DFT results

orthorhombic IrPtGeSi (space group Pmc21, #26); r²SCAN; electron-phonon coupling constant λ 0.288; electrons' mean free path at 300 K 11.35 nm
cubic MgNiAgIn (space group F-43m, #216); r²SCAN; electron-phonon coupling constant λ 0.317; electrons' mean free path at 300 K 13.94 nm
orthorhombic NiGe (space group Pnma); r²SCAN; electron-phonon coupling constant λ 0.225; electrons' mean free path at 300 K 12.67 nm
orthorhombic Ta2WMoC4 (space group Pmm2, #25), lattice parameters set to Ta2WMoN4 values; GGA-PBEsol; electron-phonon coupling constant λ 0.943; electrons' mean free path at 300 K 3.228 nm